Calculated properties

Formula & Space group & Case & Method & Remark & Activation energy of diffusion at a fixed vacancy concentration [eV] \\
\hline
Si$_2$W & I4/mmm & vacancy-mediated Na diffusion, on Si's site, paired with a vacancy of Si & r2SCAN meta-GGA & this method missed its lab check; may not be converged with the cell's size & 1.15 \\
AlNi & Pm-3m & vacancy-mediated Li diffusion, on Ni's site, paired with a vacancy of Ni & PBEsol on r2SCAN geometries & the same calculation in r2SCAN missed its lab check; an upper bound & 2.65 \\
AlRu & Pm-3m & vacancy-mediated Ta diffusion, on Al's site, paired with a vacancy of Al & optB86b-vdW on r2SCAN geometries & the same calculation in r2SCAN missed its lab check; the vacancy wasn't relaxed in its final electronic state & 3.95 \\